Simulation summary

BeCd2Se3 [Cc] by DFT (PBEsol) (remark: doubtful) → ε<sub>s</sub> 10.5
monoclinic ordered MgGeP<sub>0.5</sub>As<sub>1.5</sub> [C2, No. 5] by r2SCAN meta-GGA → formation enthalpy -0.37 eV per atom
tetragonal ordered NbTaGe<sub>0.5</sub>Si<sub>0.5</sub> [P4mm, No. 99] by r²SCAN+SOC → DOS within ~0.2 eV of E<sub>F</sub> 0.499 states/eV per atom
orthorhombic ordered NbTaSi<sub>0.25</sub>Ge<sub>0.75</sub> [Amm2, No. 38] by HSE03 (remark: doubtful) → DOS within ~0.4 eV of E<sub>F</sub> 0.442 states/eV per atom
Ag8SF6 [R-3], +1% biaxial strain in the (10-10) plane by DFT (PBEsol) → V/N 15.6 Å3/atom
orthorhombic Al<sub>3</sub>As<sub>2</sub>P [Imm2, No. 44] by DFT (PBEsol) → lowest optical phonon frequency at Γ (imaginary shown as negative) 92.40 1/cm, average high-frequency dielectric constant 9.094, n<sub>avg</sub> (long-wavelength limit, mean over directions) 3.016
hexagonal AlPt<sub>2</sub>Sc [P6<sub>3</sub>/mmc, No. 194] by HSE06 hybrid DFT → calculated band gap 0.00 eV
CoCuNi2 [P2/m] by HSE06 hybrid DFT (remark: doubtful: the cell isn't fully relaxed) → DOS within ~0.4 eV of E<sub>F</sub> 0.298 states/eV per atom, spin polarization near the Fermi level -23.79 %, max. Γ phonon freq. (computed cell) 265.4 1/cm, max. atomic spin moment m<sub>s</sub> 2.165 Bohr magnetons, E<sub>mix</sub> (ref. CoNi<sub>3</sub> and CoCu<sub>3</sub>, both R-3m) 6.203 meV per atom
SrCd3S4 [P4/mmm] by DFT-LDA → V/N 20.8 Å3/atom
Pb3S2Te [P-3m1] by DFT (PBEsol) (remark: without LO-TO splitting) → highest optical phonon frequency at Γ 219 1/cm
monoclinic Ga<sub>4</sub>VTa<sub>3</sub> [Cm, No. 8] by r²SCAN+rVV10+SOC (remark: doubtful: it includes the strain energy of another functional's geometry) → E<sub>mix</sub> (ref. TaGa and VGa, both Cmcm) 43.35 meV per atom
trigonal Pt<sub>2</sub>Pd<sub>3</sub>Mg [P-3m1, No. 164] by PET-OMat-S (machine-learned potential) (remark: without LO-TO splitting) → highest optical phonon frequency at Γ 255 1/cm
monoclinic Ga<sub>3</sub>N<sub>2</sub>Sb [Cm, No. 8] by DFT (PBEsol) → V/N 16.0 Å3/atom
trigonal Sn<sub>3</sub>Ge<sub>4</sub>C [P3m1, No. 156], uniaxial strain ε = +1% along [0001] by HSE03 → elastic strain energy 1.112 meV per atom, uniaxial normal stress (compression negative) 1.443 GPa
trigonal FeRuBaO<sub>6</sub> [P312, No. 149] by DFT-LDA (remark: doubtful) → magnetization M 0.03 Bohr magnetons per atom
cubic LiCsSeO<sub>4</sub> [F-43m, No. 216] by r²SCANh → calculated band gap 5.87 eV